DFT results

We ran HSE06 on a C–Sn defect pair (C_i–Sn_Si) in diamond cubic Si (charge -1, spin 1/2, about Cs symmetry, nucleus: Si with 1 C at 1.79 Å and 3 Si at 2.32 to 2.41 Å, 3.1 Å from the atom with the most spin) (remark: probably depends on the cell's size; the isotropic part lacks core polarization) and found that its eigenvalue of A(²⁹Si) closest to zero is -52.8 MHz, its intermediate-magnitude principal value of the ²⁹Si hyperfine tensor is -53.4 MHz and its largest-magnitude principal component of A(²⁹Si) is -55.2 MHz.